DFT results

initially bare cubic TaN(100), then modified (N replaced by O: 5.2 per nm²), recoil ejection of N from the surface, N atom 2.38 Å below the topmost atom, with 4 N-Ta bonds to the surface, 11.41 eV recoil along the outward surface normal, 0.77 nm² cell, 0 K, single trajectory by r2SCAN molecular dynamics → N rise (t = 54.76 fs) 3.51 angstrom, N rise (t = 70.9 fs) 4.05 angstrom, N rise (t = 85.61 fs) 4.52 angstrom, N rise (t = 102.33 fs) 5.05 angstrom